Calculated properties

[r²SCAN] TaRhIr2 (No. 123), 193Ir Mössbauer spectroscopy: isomer shift against Ir metal (Ir) = 0.68 mm/s